Simulation summary

Q: What does DFT-r2SCAN give for Al_Si substitutional defect at a 90° Shockley partial with C core in SiC (silicon carbide) in F4̄3m (Burgers vector 1/6⟨112⟩, line along ⟨110⟩, glide plane (111), core structure: glide set, with the double-period reconstruction, one defect per 12.3 Å of line)?
A: The distance from Al to its nearest atom (at the core, charge -1) is 1.98 Å, the Löwdin charge of Al (at the core, charge -1) is 0.83 e, the distance of its best site from the core's centre (charge -1) is 3.6 Å and the excess Voronoi volume of its best site in the clean core (charge -1) is 6.6 %.

Q: What does DFT-r2SCAN give for Al_Ti at the unstable stacking fault along the 1/3[1̄21̄0] slip path on (101̄0) in Ti (titanium) in P6₃/mmc (remark: this method probably overstates the magnetism)?
A: The distance from Al to its nearest atom (on the site nearest the fault plane) is 2.766 Å and the distance from Al to its nearest atom (far from the fault) is 2.837 Å.